Simulation summary

periclase (MgO), C at the O position, charge +2, spin 1, about C2v symmetry, nucleus: O with 6 Mg at 2.08 to 2.14 Å, 3.27 Å from the atom with the most spin, mean of 4 alike by r²SCAN on HSE06 geometries (remark: this charge is never the stable one; in a test radical the isotropic part was over 25% off the all-electron value) → isotropic ¹⁷O hyperfine constant A$_{iso}$ -1.56 MHz, anisotropic ¹⁷O hyperfine coupling constant b (A∥ = a + 2b) -1.05 MHz
clean (0001) face of Al$_2$O$_3$ in the alpha phase, F atom (bonded to Xe, and to Al of the surface) of intact adsorbed XeF2, coverage 0.73 × 10¹⁴ cm⁻² by r²SCAN+rVV10 (remark: at best metastable, as a reacted form is lower) → bonded F–Xe distance 2.24 Å, F–Al bond length to the surface 1.79 Å, vertical position with respect to the top non-H surface atom prior to adsorption 2.1 Å
amorphous InGaZnO4 of low density (4.75 g/cm³), O atom (bonded to 1 In and 2 Zn; 3.92 Å from the defect) at interstitial H (charge -1; as a hydroxyl; nearest metals Zn at 2.3 Å, In at 2.6 Å, In at 2.7 Å, In at 2.8 Å and Ga at 2.9 Å) by DFT (r2SCAN) (remark: such values missed their lab check; a learned potential made the glass; metals trap two of the electrons, and in HSE06 such forms are almost never as stable as charge +1; includes a lasting rearrangement of the glass) → ¹⁷O quadrupole coupling constant (C_Q) 5.73 MHz, quadrupolar asymmetry 0.52
an extra Ag atom in amorphous Ru70Ta30, relaxed from the largest voids, mean over sites by RPBE on r²SCAN geometries (remark: not checked against measurements; a learned potential made the glass) → solution energy with bulk silver as the reference state 1.46 eV, solution energy at the transition state of the lowest-barrier hop (bulk Ag reference) 3.13 eV
loss of one I atom from adsorbed AlHI$_2$ to the Al/Rh-terminated RhAl(110) surface, leaving AlHI* and I* by harmonic transition-state theory on r²SCAN+rVV10//rev-vdW-DF2 (remark: the same calculation in rev-vdW-DF2 missed its lab check on barriers; a bond is so stretched that an adsorbate may be little more than its pieces) → lg(k$_{fwd}$/s⁻¹) at 200 °C 10.4, lg(k$_{fwd}$/s⁻¹) at 300 °C 10.7, lg(k$_{fwd}$/s⁻¹) at 400 °C 11.0, log10 k$_b$ (s⁻¹ per site, unit coverages) at 300 °C 6.2
a bilayer of H-WSTe (S-W-Te from the bottom) on WSe2 midway between AbA BcB and AbA CaC stacking, sites lettered from the bottom, anions in capitals, strained to a common lattice by HSE06-D3(BJ) on r²SCAN+rVV10 geometries (remark: not checked against measurements; sensitive to the layer spacing, which this method didn't relax) → relative energy with respect to AbA BcB stacking 34.98 meV per unit cell
amorphous SiO2 with 4.1 OH per nm², O atom (in a molecule with no bond to the surface; bonded to C; accepting an H bond from O) of intact adsorbed EtCOOH, coverage 0.69 per nm² by r²SCAN+rVV10 (remark: one small patch, and a learned potential made the glass; the surface is metastable, as it has a lower form) → bonded O–C distance 1.22 Å, H···A contact length of the accepted hydrogen bond (D = O) 1.72 Å, vertical position with respect to the top non-H surface atom prior to adsorption -0.5 Å
β-N$_4$Si$_3$, Si vacancy, charge -1, spin 1/2, about C1 symmetry, nucleus: Si with 4 N at 1.69 to 1.74 Å, 1.69 Å from the atom with the most spin by PBEsol on HSE06 geometries → atomic spin population (Voronoi partitioning) 0.011 electrons
gas-phase reaction SiF3(OAc) → SiF3 + OAc by a collision-limit estimate on ωB97M-V//PBE0-D3(BJ) (remark: not checked against measurements) → upper limit of log10 k∞ (k∞ in s⁻¹) at 200 °C -39.2, upper limit of log10 k∞ (k∞ in s⁻¹) at 300 °C -28.9, upper limit of log10 k∞ (k∞ in s⁻¹) at 400 °C -21.7
the gas-phase dissociative electron attachment e⁻ + AsH2(NH2) → AsH(NH2) + H⁻ by r²SCAN-D4//ωB97X-D3(BJ) (remark: not checked against measurements) → thermochemical threshold at 0 K 2.11 eV
reaction Mo(N(CH3)2)3* → Mo(N(CH3)2)2* + N(CH3)2* on Mo(321) by harmonic transition-state theory on r²SCAN+rVV10//rev-vdW-DF2 (remark: the same calculation in rev-vdW-DF2 missed its lab check on barriers) → lg(k$_{fwd}$/s⁻¹) at 200 °C 12.6, lg(k$_{fwd}$/s⁻¹) at 300 °C 12.7, lg(k$_{fwd}$/s⁻¹) at 400 °C 12.7, log10 k$_b$ (s⁻¹ per site, unit coverages) at 300 °C 0.3
beta-CSi, Li at the Si position by DD-RSH-CAM (remark: a charge may not be stable) → (2-/3-) thermodynamic transition level above the valence band edge 2.36 eV, (2-/3-) thermodynamic transition level below the conduction band edge 0.09 eV